First-principles data

* bare Al(111), O atom (in C12H10Co2O6; bonded to C, and to 2 Al of the surface; one of 2 alike) of reacted dicobalt hexacarbonyl tert-butylacetylene (rearranged), coverage 0.91 per nm²: PBEsol ΔSCF on r2SCAN+rVV10 geometries (remark: its lab check passed, but had no case like this; other products may be lower) O 1s core-level binding energy relative to E<sub>F</sub> (calibrated against one experimental peak) 532.38 eV
* hexagonal La<sub>2</sub>O<sub>3</sub>(0001) hydroxylated to 10.0 OH groups/nm², surface O atom (bonded to 3 La, and to Si of the adsorbate; 0.2 Å below the adsorbate-free surface's top heavy atom) beside the adsorbed product of the step O-H* + Si2Cl6 → O-Si(SiCl3)Cl2* + HCl (SiCl3 = trichlorosilyl), 0.83 nm⁻² coverage: r2SCAN ΔSCF on r2SCAN+rVV10 geometries (remark: its lab check passed, but had no case like this; one of several forms of this termination; the surface is metastable, as it has a lower form; the product may have lower forms; a little less sure, as it converged slowly) O 1s BE (vs. E<sub>vac</sub> of the adsorbate-free surface, one-point calibration to experiment) 533.97 eV
* bare rutile-phase SnO<sub>2</sub> (110) substrate, surface O atom (bonded to 2 Sn, and to Si of the adsorbate; level with the adsorbate-free surface's top heavy atom) beside reacted SiMe3Cl (split into C3H9Si (on O) and Cl (on Sn)), 0.78 nm⁻² coverage: PBEsol ΔSCF on r2SCAN+rVV10 geometries (remark: its lab check passed, but had no case like this; other products may be lower) O 1s BE (vs. E<sub>vac</sub> of the adsorbate-free surface, one-point calibration to experiment) 537.37 eV, O 1s CLS relative to the substrate component 0.54 eV
* Ru(0001)-p(2×2)-O (θ = 1/4, hcp sites), O atom (bonded to W, and to Ru of the surface) of intact adsorbed WOCl4, 0.99 nm⁻² coverage: r2SCAN ΔSCF on r2SCAN+rVV10 geometries (remark: its lab check passed, but had no case like this; at best metastable, as a reacted form is lower) O 1s core-level binding energy relative to E<sub>F</sub> (calibrated against one experimental peak) 530.46 eV
* clean bixbyite In<sub>2</sub>O<sub>3</sub>(111) surface, surface O atom (bonded to 3 In, and to Hf of the adsorbate; 0.3 Å below the adsorbate-free surface's top heavy atom) beside intact adsorbed Hf(NEtMe)4, 0.56 nm⁻² coverage: HSE06 ΔSCF on r2SCAN+rVV10 geometries (remark: its lab check passed, but had no case like this) O 1s BE (vs. E<sub>vac</sub> of the adsorbate-free surface, one-point calibration to experiment) 535.09 eV, O 1s CLS relative to the substrate component 0.19 eV
* pristine copper (111) substrate, O atom (bonded to O, and to 2 Cu of the surface) of intact adsorbed HO2, 1.14 nm⁻² coverage: r2SCAN ΔSCF on r2SCAN+rVV10 geometries (remark: at best metastable, as a reacted form is lower) O 1s core-level binding energy relative to E<sub>F</sub> (calibrated against one experimental peak) 530.73 eV
* (010)-oriented β-Ga<sub>2</sub>O<sub>3</sub> with a hydroxylated surface (terminal OH: 5.8 × 10¹⁴ cm⁻², bridging OH: 5.8 × 10¹⁴ cm⁻²), surface O atom (bonded to H and Ga, and to Ga of the adsorbate; 0.3 Å below the adsorbate-free surface's top heavy atom) beside the adsorbed product of the step O-GaMe2* + N2O → O-GaMe(OMe)* + N2 (earlier: GaMe3 binds at O-H and loses Me as CH4), 0.73 nm⁻² coverage: r2SCAN ΔSCF on r2SCAN+rVV10 geometries (remark: its lab check passed, but had no case like this; the product may have lower forms) O 1s BE (vs. E<sub>vac</sub> of the adsorbate-free surface, one-point calibration to experiment) 537.89 eV, O 1s CLS relative to the substrate component 2.15 eV, initial-state O 1s chemical shift referenced to the substrate signal 1.25 eV, O 1s core-level shift from the substrate line (final-state part only) 0.90 eV
* α-cristobalite SiO2(101) with 4.9 single silanols per nm², O atom (in C4H13N2O3Si; bonded to 2 O) of the adsorbed product of the step O-SiH(NMe2)2* + O3 → O-SiH(NMe2)(NMeCH2-OOOH)* (earlier: SiH(NMe2)3 binds at O-H and loses NMe2 as HNMe2), coverage 0.61 per nm²: HSE06 ΔSCF on r2SCAN+rVV10 geometries (remark: its lab check passed, but had no case like this; the product may have lower forms; less sure, as electrons probably drifted into a level that the hole pulls down) O 1s BE (vs. E<sub>vac</sub> of the adsorbate-free surface, one-point calibration to experiment) 540.73 eV, O 1s CLS relative to the substrate component 2.78 eV
* bare β-Si3N4(0001), O atom (bonded to C; one of 3 alike) of intact adsorbed W(CO)6, coverage 0.67 per nm²: r2SCAN ΔSCF on r2SCAN+rVV10 geometries (remark: its lab check passed, but had no case like this; the surface is metastable, as it has a lower form) O 1s BE (vs. E<sub>vac</sub> of the adsorbate-free surface, one-point calibration to experiment) 536.76 eV
* bare θ-TaN(0001), ending in Ta, O atom (in C2H3O; bonded to C, and to 3 Ta of the surface) of reacted acetic acid (split into C2H3O (on Ta), O (on Ta) and H (on Ta)), 1.12 nm⁻² coverage: RPBE ΔSCF on r2SCAN+rVV10 geometries (remark: its lab check passed, but had no case like this; the surface is metastable, as it has a lower form; other products may be lower) O 1s core-level binding energy relative to E<sub>F</sub> (calibrated against one experimental peak) 532.29 eV
* bare monoclinic HfO2(001), surface O atom (bonded to 2 Hf, and to Al of the adsorbate; 0.1 Å above the adsorbate-free surface's top heavy atom) beside intact adsorbed AlMe2Cl, coverage 0.95 per nm²: r2SCAN ΔSCF on r2SCAN+rVV10 geometries (remark: its lab check passed, but had no case like this; the surface is metastable, as it has a lower form; a bond of the surface opens) O 1s BE (vs. E<sub>vac</sub> of the adsorbate-free surface, one-point calibration to experiment) 536.13 eV, O 1s CLS relative to the substrate component 0.08 eV, initial-state O 1s chemical shift referenced to the substrate signal -0.30 eV, O 1s core-level shift from the substrate line (final-state part only) 0.38 eV
* surface-hydroxylated anatase TiO<sub>2</sub>(001) (4.7 OH_t/nm²), surface O atom (bonded to Ti, and to Zr of the adsorbate; accepting an H bond from O; 0.1 Å above the adsorbate-free surface's top heavy atom) beside reacted ZrCp(NMe2)3 (turned into C11H24N3Zr (with H from the slab, on O)), 0.78 nm⁻² coverage: HSE06 ΔSCF on r2SCAN+rVV10 geometries (remark: its lab check passed, but had no case like this; the real surface's full reconstruction is left out; other products may be lower) O 1s BE (vs. E<sub>vac</sub> of the adsorbate-free surface, one-point calibration to experiment) 535.23 eV, O 1s CLS relative to the substrate component -0.52 eV
* Mo(110) slab with a p(2×1) array of O adatoms in threefold-coordinated hollows (½ monolayer), surface O atom (bonded to H and 2 Mo; donating an H bond to O; 0.5 Å above the adsorbate-free surface's top heavy atom) beside reacted 2,2,6,6-tetramethyl-3,5-heptanedione (enol) (split into C11H19O2 (on Mo) and H (on O)), 0.55 nm⁻² coverage: RPBE ΔSCF on r2SCAN+rVV10 geometries (remark: its lab check passed, but had no case like this; other products may be lower) O 1s core-level binding energy relative to E<sub>F</sub> (calibrated against one experimental peak) 531.31 eV
* hydroxylated (111)-oriented MgO slab with 13.1 bridged OH groups per nm², surface O atom (bonded to 3 Mg, and to Mg of the adsorbate; level with the adsorbate-free surface's top heavy atom) beside the adsorbed product of the step O-Mg(C5H5)* + O3 → O-Mg(C5H5O3)* (earlier: MgCp2 binds at O-H and loses Cp as CpH), 1.09 nm⁻² coverage: PBEsol ΔSCF on r2SCAN+rVV10 geometries (remark: its lab check passed, but had no case like this; the product may have lower forms) O 1s BE (vs. E<sub>vac</sub> of the adsorbate-free surface, one-point calibration to experiment) 531.55 eV, O 1s CLS relative to the substrate component -0.82 eV
* bare CoSi2(111), ending in a Si-Co-Si trilayer, O atom (bonded to C, and to Si of the surface) of intact adsorbed Co2(CO)8, coverage 0.91 per nm²: r2SCAN ΔSCF on r2SCAN+rVV10 geometries (remark: its lab check passed, but had no case like this; at best metastable, as a reacted form is lower) O 1s core-level binding energy relative to E<sub>F</sub> (calibrated against one experimental peak) 531.71 eV
* a-Al<sub>2</sub>O<sub>3</sub> (7.2 OH/nm²), surface O atom (bonded to H and Al, and to Hf of the adsorbate; level with the adsorbate-free surface's top heavy atom) beside intact adsorbed Hf(OiPr)4, 0.45 nm⁻² coverage: PBEsol ΔSCF on r2SCAN+rVV10 geometries (remark: its lab check passed, but had no case like this; one small patch, and a learned potential made the glass; the surface is metastable, as it has a lower form) O 1s BE (vs. E<sub>vac</sub> of the adsorbate-free surface, one-point calibration to experiment) 537.03 eV, O 1s CLS relative to the substrate component 0.99 eV
* a-Ta<sub>2</sub>O<sub>5</sub> (4.7 OH/nm²), surface O atom (bonded to H and Ta, and to Al of the adsorbate; 2.3 Å below the adsorbate-free surface's top heavy atom) beside the adsorbed product of the step O-H* + O-AlEt2* → (O)2AlEt* + C2H6 (earlier: AlEt3 monomer binds at O-H and loses Et as C2H6), 0.79 nm⁻² coverage: HSE06 ΔSCF on r2SCAN+rVV10 geometries (remark: its lab check passed, but had no case like this; one small patch, and a learned potential made the glass; the surface is metastable, as it has a lower form; the product may have lower forms) O 1s BE (vs. E<sub>vac</sub> of the adsorbate-free surface, one-point calibration to experiment) 537.10 eV, O 1s CLS relative to the substrate component 1.78 eV
* pristine GaN(10-10), O atom (bonded to C, and to Ga of the surface) of intact adsorbed acetylacetone (enol), 1.01 nm⁻² coverage: HSE06 ΔSCF on r2SCAN+rVV10 geometries (remark: its lab check passed, but had no case like this; at best metastable, as a reacted form is lower) O 1s BE (vs. E<sub>vac</sub> of the adsorbate-free surface, one-point calibration to experiment) 536.68 eV
* hydroxylated wurtzite ZnO(10-10), with 3.0 terminal OH, 3.0 bridging OH and 3.0 H<sub>2</sub>O per nm² of surface, surface O atom (bonded to H and Zn, and to Hf of the adsorbate; donating an H bond to O; 0.1 Å below the adsorbate-free surface's top heavy atom) beside the adsorbed product of the step O-H* + Hf(NEtMe)4 → O-Hf(NEtMe)3* + HNEtMe, 0.75 nm⁻² coverage: HSE06 ΔSCF on r2SCAN+rVV10 geometries (remark: its lab check passed, but had no case like this; the product may have lower forms) O 1s BE (vs. E<sub>vac</sub> of the adsorbate-free surface, one-point calibration to experiment) 535.48 eV, O 1s CLS relative to the substrate component 0.52 eV
* bare Pt(111), O atom (in OH; bonded to H, and to Pt of the surface; accepting an H bond from O) of reacted H2O2 (split into 2 × OH (on Pt)), coverage 0.94 per nm²: RPBE ΔSCF on r2SCAN+rVV10 geometries (remark: other products may be lower) O 1s core-level binding energy relative to E<sub>F</sub> (calibrated against one experimental peak) 529.97 eV
* metal-insulator-metal stack (amorphous Al<sub>2</sub>O<sub>3</sub>, TaN(001) electrodes, O excess of 4.8 atoms/nm²), O atom (bonded to 2 Al at 1.72 to 1.74 Å and 1 La at 2.36 Å; bonded to the added La; 2.8 Å into the amorphous Al2O3 from the electrode's outer plane) at La on Ta's site (0.8 Å outside the electrode's outer plane) in a stack: r2SCAN ΔSCF (remark: atoms' shifts narrowly missed their lab check; one small model of the interface; the stack has a lower, rebuilt form; includes a wider rearrangement of the stack; atoms move off their sites; the oxide's binding energies are probably too high) O 1s BE (vs. E<sub>F</sub>, calibrated to one measured line) 531.30 eV
* (2×1)-reconstructed Si<sub>0.5</sub>Ge<sub>0.5</sub>(100) with each dimer atom capped by a single Cl, O atom (in O3Ru; bonded to Ru, and to Si of the surface) of reacted RuO4 (split into O2Ru (on Ge and Si), O (on Ge and Si) and O (on Si)), 0.82 nm⁻² coverage: HSE06 ΔSCF on r2SCAN+rVV10 geometries (remark: its lab check passed, but had no case like this; one random arrangement of the alloy; other products may be lower) O 1s BE (vs. E<sub>vac</sub> of the adsorbate-free surface, one-point calibration to experiment) 536.14 eV
* clean NiSi(010) (Pnma setting, b the shortest axis), O atom (bonded to C; O-C 1.16 Å; one of 3 alike) of intact adsorbed Ni(CO)4, 0.89 nm⁻² coverage: PBEsol ΔSCF on r2SCAN+rVV10 geometries (remark: its lab check passed, but had no case like this; the thin slab distorts; the surface is metastable, as it has a lower form; partly dissociated, with a bond stretched by over 18%; at best metastable, as a reacted form is lower) O 1s core-level binding energy relative to E<sub>F</sub> (calibrated against one experimental peak) 532.00 eV
* pristine cobalt (0001) substrate, O atom (bonded to 3 Co of the surface) of the adsorbed product of the step OMe* → O* + CH3* (earlier: OMe is adsorbed alone), 1.19 nm⁻² coverage: PBEsol ΔSCF on r2SCAN+rVV10 geometries (remark: the product may have lower forms) O 1s core-level binding energy relative to E<sub>F</sub> (calibrated against one experimental peak) 529.66 eV
* pristine (-111) facet of m-ZrO<sub>2</sub>, surface O atom (bonded to 3 Zr, and to Si of the adsorbate; 0.4 Å below the adsorbate-free surface's top heavy atom) beside intact adsorbed SiHCl3, 0.75 nm⁻² coverage: HSE06 ΔSCF on r2SCAN+rVV10 geometries (remark: its lab check passed, but had no case like this; at best metastable, as a reacted form is lower) O 1s BE (vs. E<sub>vac</sub> of the adsorbate-free surface, one-point calibration to experiment) 536.14 eV, O 1s CLS relative to the substrate component 0.97 eV
* p(2×2)-O/Ir(111) (0.25 ML, fcc hollow), surface O atom (bonded to Ir, and to Si of the adsorbate; 0.8 Å above the adsorbate-free surface's top heavy atom) beside intact adsorbed SiCl2, 0.98 nm⁻² coverage: RPBE ΔSCF on r2SCAN+rVV10 geometries (remark: its lab check passed, but had no case like this; a bond of the surface opens) O 1s core-level binding energy relative to E<sub>F</sub> (calibrated against one experimental peak) 529.23 eV
* a-InGaZnO<sub>4</sub> (6.9 OH/nm²), surface O atom (bonded to Ga and In, and to Ta of the adsorbate; 0.4 Å below the adsorbate-free surface's top heavy atom) beside the adsorbed product of the step O-H* + Ta(NtBu)(NEt2)3 → O-Ta(NtBu)(NEt2)2* + HNEt2, 0.86 nm⁻² coverage: r2SCAN ΔSCF on r2SCAN+rVV10 geometries (remark: its lab check passed, but had no case like this; one small patch, and a learned potential made the glass; the surface is metastable, as it has a lower form; the product may have lower forms) O 1s BE (vs. E<sub>vac</sub> of the adsorbate-free surface, one-point calibration to experiment) 534.90 eV, O 1s CLS relative to the substrate component 0.35 eV, initial-state O 1s chemical shift referenced to the substrate signal 0.18 eV, O 1s core-level shift from the substrate line (final-state part only) 0.17 eV
* bixbyite Y<sub>2</sub>O<sub>3</sub>(111) fluorinated to 3.1 bridge-bonded F atoms nm⁻², O atom (in C2H3O2; bonded to C, and to 2 Y of the surface) of reacted acetic acid (split into C2H3O2 (on Y) and H (on O)), 0.52 nm⁻² coverage: HSE06 ΔSCF on r2SCAN+rVV10 geometries (remark: its lab check passed, but had no case like this; other products may be lower) O 1s BE (vs. E<sub>vac</sub> of the adsorbate-free surface, one-point calibration to experiment) 536.60 eV, O 1s CLS relative to the substrate component 2.69 eV
* metal-insulator-metal stack (amorphous HfO<sub>2</sub>, TiN(111) electrodes, O excess of 5.2 atoms/nm²), O atom (bonded to 1 Hf at 2.09 Å and 3 Ti at 2.12 to 2.19 Å; 1.3 Å outside the electrode's outer plane) in a stack: r2SCAN ΔSCF (remark: atoms' shifts narrowly missed their lab check; one small model of the interface; the stack has a lower, rebuilt form; the oxide's binding energies are probably too high) O 1s BE (vs. E<sub>F</sub>, calibrated to one measured line) 531.34 eV
* pristine rhodium (111) substrate, O atom (in CO; bonded to C; O-C 1.18 Å) of reacted Cr(CO)6 (split into C4CrO4 (on Rh) and 2 × CO (on Rh)), 1.01 nm⁻² coverage: r2SCAN ΔSCF on r2SCAN+rVV10 geometries (remark: its lab check passed, but had no case like this; other products may be lower) O 1s core-level binding energy relative to E<sub>F</sub> (calibrated against one experimental peak) 530.35 eV
* clean C54 TiSi<sub>2</sub>(001) surface, O atom (in Cl2MoO; bonded to Mo, and to Si and Ti of the surface) of reacted MoOCl4 (split into Cl2Mo (on Si and Ti), O (on Si and Ti) and 2 × Cl (on Ti)), 0.64 nm⁻² coverage: PBEsol ΔSCF on r2SCAN+rVV10 geometries (remark: its lab check passed, but had no case like this; the thin slab distorts; the surface is metastable, as it has a lower form; other products may be lower) O 1s core-level binding energy relative to E<sub>F</sub> (calibrated against one experimental peak) 530.45 eV
* metal-insulator-metal stack (amorphous Al<sub>2</sub>O<sub>3</sub>, TiN(001) electrodes, O excess of 5.2 atoms/nm²), O atom (bonded to 4 Al at 1.84 to 2.18 Å; 2.9 Å from the defect's centre; 5.0 Å into the amorphous Al2O3 from the electrode's outer plane) at an O vacancy (2.1 Å into the amorphous Al2O3 from the electrode's outer plane) in a stack: LAK ΔSCF on r2SCAN geometries (remark: atoms' shifts narrowly missed their lab check; one small model of the interface; the stack has a lower, rebuilt form; the oxide's binding energies are probably too high) O 1s BE (vs. E<sub>F</sub>, calibrated to one measured line) 532.57 eV